When the reaction AlEt3 → AlEt2* + Et* (AlEt3 = triethylaluminium) at a full inhibitor layer of aniline (bound by aniline → C6H6N* + ½ H2; 2.7 per nm²) on bare (110) face of tungsten (lateral cell area: 1.48 nm²) is calculated with r2SCAN+rVV10 (remark: an unconfirmed saddle), the q_Bader of the reacting Al atom at the transition state is 2.00 e and the q_Bader of the reacting C atom at the transition state is -0.68 e. We ran ωB97M-V//r2SCAN+rVV10 on the reaction Ru(C5H5)* + H2 → RuH(C5H5)* + H* (with that H on an atom that held the fragment) on amorphous Ta2O5 with 4.7 OH per nm², carrying the product of O-H* + RuCp2 → O-Ru(C5H5)* + CpH (1.27 nm² cell) (remark: not checked against measurements; a bond of the adsorbed molecule is much longer than in the gas; one patch of a glass that a learned potential made; the adsorbed and transition states count from slightly different forms of the surface; the slab has a lower form) and found that its activation barrier from the adsorbed state is 1.33 eV. When the reaction [C6H5S]* + Mo(CO)6 → [C6H5S]Mo(CO)5* + CO at a full inhibitor layer of benzenethiol (bound by PhSH → C6H5S* + ½ H2; 2.8 per nm²), less one molecule per cell, on clean (100)-oriented TiN surface (lateral cell area: 1.78 nm²) is calculated with rev-vdW-DF2//r2SCAN+rVV10 (remark: not checked against measurements), the apparent activation energy relative to the separated reactants is 0.55 eV, the adsorbed-product state energy with respect to the isolated reactants is 0.22 eV and the reaction energy to the fully separated products, referenced to the separated reactants is 0.04 eV. When the reaction O-H* + Hf(NMe2)4 → O-Hf(NMe2)3* + HNMe2 (Hf(NMe2)4 = tetrakis(dimethylamido)hafnium) at a full inhibitor layer of 1-hexyne (bound by BuCCH + OH* → C6H9* + H2O; 5.0 per nm²), less one molecule per cell, on amorphous HfO2 with 6.7 OH per nm² (1.19 nm² cell, gas at 10 Pa) is calculated with transition-state theory on ωB97M-V//r2SCAN+rVV10 (remark: not checked against measurements; a surface atom is drawn up, over an unknown barrier; an unconfirmed saddle; one patch of a glass that a learned potential made; the separated products may be too high; with estimated vibrations), the log10(net TOF / s⁻¹) at 150 °C, without competing reactions is -13.7, the log10(net TOF / s⁻¹) at 250 °C, without competing reactions is -12.1 and the log10(net TOF / s⁻¹) at 350 °C, without competing reactions is -11.0.